Calculations on NaSr3SbO6 [R-3c] with r2SCAN meta-GGA yield a bulk over shear modulus of 1.72, a longitudinal sound speed of 5.79 km/s, a transverse sound speed of 3.31 km/s, a mean sound speed of 3.68 km/s, a Debye temperature of 449 K and a minimum lattice thermal conductivity of 1.2 W/(m K).